Calculated properties

With r2SCAN shifted to the HSE06 gap + SOC, we obtain for Cs2PbF4 (I4/mmm) a refractive index n (λ → ∞) of 1.64, a high-frequency dielectric constant ε∞ of 2.68, an index of refraction n for 589 nm light of 1.67, a static electronic birefringence of 0.012, a Δn at 589 nm of 0.021 and an Abbe no. of 25. Calculations on PbCuScS3 (Cmcm) with r²SCAN yield a theoretical bandgap of 1.4 eV. Calculations on Cs2Sn(IO3)6 (R-3) with r²SCAN yield a ⟨q_Bader⟩(Cs) of 0.91 e, a ⟨q_Bader⟩(Sn) of 2.67 e, a ⟨q_Bader⟩(I) of 2.70 e and a ⟨q_Bader⟩(O) of -1.15 e. With r2SCAN+rVV10, we obtain for K6MnTe4 (P6_3mc) a splitting between the top valence band and the next same-spin band of 0.06 eV.